Rh in Fm-3m, cubic, self-supporting film (orientation (100), thickness 3.04 nm), 16-layer slab at 300 K, current in the [001] direction by PBEsol on rescaled r2SCAN geometries (remark: not checked against measurements) => Sharvin conductance per unit width with EF shifted by -0.2 eV 72.9 G₀/nm, Sharvin conductance per unit width with EF shifted by -0.1 eV 73.6 G₀/nm, Sharvin conductance per unit width with EF shifted by +0.1 eV 74.2 G₀/nm, Sharvin conductance per unit width with EF shifted by +0.2 eV 76.0 G₀/nm
RuAl in Pm-3m, free-standing 1.12 nm thick (111) film, 13 atomic layers, both faces Al-terminated, 300 K, current along [10-1] by r2SCAN (remark: not checked against measurements) => ballistic conductance normalised to width 10.8 G₀/nm, ballistic conductance per unit cross-sectional area 0.745 ×10¹⁵ S/m², ballistic conductance per unit area relative to bulk 0.547, conductivity relative to bulk at the same constant relaxation time 0.243
Cu in Fm-3m, cubic, self-supporting film (orientation (100), thickness 1.79 nm), 10-layer slab at 300 K, current in the [001] direction by r2SCAN (remark: not checked against measurements) => ballistic conductance normalised to width 24.9 G₀/nm, ballistic conductance per unit cross-sectional area 1.08 ×10¹⁵ S/m², ballistic conductance per unit area relative to bulk 0.976, conductivity relative to bulk at the same constant relaxation time 0.941
Ir in Fm-3m, cubic, self-supporting film (orientation (111), thickness 0.67 nm), slab of 3 atomic layers, ordered F adlayer (7.8 atoms/nm²) on the top surface, 300 K, transport along [1-21] by RPBE on rescaled r2SCAN geometries (remark: not checked against measurements) => Sharvin conductance per unit width with EF shifted by -0.2 eV 14.3 G₀/nm, Sharvin conductance per unit width with EF shifted by -0.1 eV 14.7 G₀/nm, Sharvin conductance per unit width with EF shifted by +0.1 eV 14.5 G₀/nm, Sharvin conductance per unit width with EF shifted by +0.2 eV 14.5 G₀/nm
CoSi2 in Fm-3m, cubic, self-supporting film (orientation (111), thickness 0.61 nm), 6-atomic-layer slab, both surfaces Si-terminated, unrelaxed spacing of 0.77 Å to the subsurface Co layer, T = 300 K, transport along [10-1] by PBEsol on rescaled r2SCAN geometries (remark: not checked against measurements) => Sharvin conductance per unit width with EF shifted by -0.2 eV 9.99 G₀/nm, Sharvin conductance per unit width with EF shifted by -0.1 eV 9.29 G₀/nm, Sharvin conductance per unit width with EF shifted by +0.1 eV 7.34 G₀/nm, Sharvin conductance per unit width with EF shifted by +0.2 eV 6.27 G₀/nm
Ru in P63/mmc, free-standing 1.07 nm thick (0001) film, 5 atomic layers, 300 K, current along [11-20] by PBEsol on rescaled r2SCAN geometries (remark: not checked against measurements) => Sharvin conductance per unit width with EF shifted by -0.2 eV 22.3 G₀/nm, Sharvin conductance per unit width with EF shifted by -0.1 eV 23.7 G₀/nm, Sharvin conductance per unit width with EF shifted by +0.1 eV 25.6 G₀/nm, Sharvin conductance per unit width with EF shifted by +0.2 eV 25.3 G₀/nm